compound; theory; remark; radius of the largest interstitial hole, to the nearest nucleus [Å]
the Σ17 (530)[001] symmetric tilt grain boundary in CsCl-type RhAl; r²SCAN; -; 2.18
the (31-42) twin boundary in hcp Hf; r²SCAN; "may depend on the cell's size; the boundary is a wide layer"; 2.32